Simulation summary

With DFT-HSE06, we obtain for CaGd2BeAl2Si2O12 (space group I41/acd) a theoretical bandgap of 5.34 eV.
With r2SCAN+rVV10, we obtain for rhombohedral Ra2P2S6 (space group R-3m) a cell volume per atom of 25.7 Å³ per atom.
Calculations on the (301) surface of Na2CuSbSe4 (space group I-4) with DFT-r2SCAN (remark: perhaps lowered by a distortion) yield a surface energy of 0.25 J/m2.
With DFT-r2SCAN, we obtain for Na3Ga3As4O12 (space group F-43c) a cell volume per atom of 17.0 Å³ per atom.